With transition-state theory on ωB97M-V with Lindemann falloff, we obtain for the gas-phase reaction AlH2I → AlH + HI (remark: this method missed its lab check on main-group rates) a log₁₀ of the unimolecular rate constant k_uni (s⁻¹) at 300 °C in 100 Pa of N2 of -12.3.
Calculations on the reaction In-O + H2O → In-OH + H-O of one molecule with one In-O bond in amorphous-phase In2O3 (at one 2.02 Å bond picked for a low transition state, with the attacked In bonded to 6 O, and the leaving O to 3 In at angles of 98° and 138° to the bond) with transition-state theory on r2SCAN+rVV10 (remark: not checked against measurements; a learned potential made the glass; other bonds change too; rough, as the saddle's unstable mode wasn't resolved; the attacked bond doesn't fully break; no tunnelling or back reaction) yield a log10 of the pre-exponential factor in s⁻¹ at 25 °C, including the zero-point contribution of 12.5, a log10 of the pre-exponential factor in s⁻¹ at 400 °C, including the zero-point contribution of 12.9 and a log10 of the pre-exponential factor in s⁻¹ at 900 °C, including the zero-point contribution of 13.1.
Calculations on SiFN(CH3)2 dissociation into N(CH3)2 and SiF on the Si-terminated (011) surface of PtSi (lattice axes b < a < c) with harmonic transition-state theory on optB88-vdW//rev-vdW-DF2 (remark: the same calculation in rev-vdW-DF2 missed its lab check on barriers) yield a log₁₀ of the forward rate constant kf (s⁻¹) at 200 °C of 7.6, a log₁₀ of the forward rate constant kf (s⁻¹) at 300 °C of 8.6, a log₁₀ of the forward rate constant kf (s⁻¹) at 400 °C of 9.3 and a log10 of the backward rate constant in site⁻¹ s⁻¹ at 300 °C and unit coverages of 6.7.
With transition-state theory on optB88-vdW//r2SCAN+rVV10 (no better than guessing on published processes), we obtain for the initial uptake of methoxo(methyl)bis(methylcyclopentadienyl)hafnium after the inhibitor 3-hexyne (100 Pa; a layer with a one-molecule gap in each cell wherever it stays) on uncovered W(110) vs. NH2/NH-terminated amorphous Si3N4 (4.3 and 4.3 per nm² respectively) (precursor at 10 Pa) (remark: r2SCAN+rVV10 missed its lab check on sticking probabilities; first steps on ideal surfaces, not a film's selectivity; one patch of a glass that a learned potential made; the slab has a lower form; this approach missed its lab check on selectivity; uptake on W(110) is rough) a log10 of the uptake rate ratio of W(110) to Si3N4 at 150 °C of -0.8, a log10 of the uptake rate ratio of W(110) to Si3N4 at 250 °C of -0.5 and a log10 of the uptake rate ratio of W(110) to Si3N4 at 350 °C of -0.3.